At the HSE06 level, Si on Sb's site next to a vacancy of Sb in zinc-blende GaSb in F-43m (in its lowest form at each charge) (remark: not checked against measurements) shows a change in charged-state formation energy at EF = VBM, q = +2, hydrostatic ΔV/V = +1.5% of -76 meV, a ΔEf at +2% biaxial strain in the (001) plane, lowest-energy defect orientation, q = +2, EF = E_VBM of 121 meV and a formation enthalpy change of the defect in charge state +2 with uniaxial loading along [110] to +1% strain, preferred orientation, Fermi energy at the valence-band edge of 29 meV.
At the HSE06 level, a nitrogen–nitrogen defect pair (N(C)–N(C)) in 4H-SiC (global-minimum configuration found for each charge state) (remark: the pair may not be bound; a charge isn't stable at this strain; not checked against measurements) shows a change in charged-state formation energy at EF = VBM, q = +1, hydrostatic ΔV/V = +1.5% of 99 meV, an E_form(ε_biax = +2%) − E_form(ε_biax = 0), (001) plane, q = +1, EF = EV of 217 meV and a formation enthalpy change of the defect in charge state +1 with uniaxial loading along [100] to +1% strain, preferred orientation, Fermi energy at the valence-band edge of 28 meV.